NiPdAuZn3 [No. 139] by hybrid DFT (HSE06) -> K_0 140 GPa
Sr4Cu3NiGe2Si2 [Fmm2] by MACE-MPA-0 (machine-learned potential) -> K_0 37 GPa